Computed values

Crystal & Space group & Case & Functional & net magnetization [μ_B/atom] \\
\hline
cubic lead nickel tungstate & Fm$\bar{3}$m & uniaxially strained by +2% along [001] & DFT-PBEsol & 0.20 \\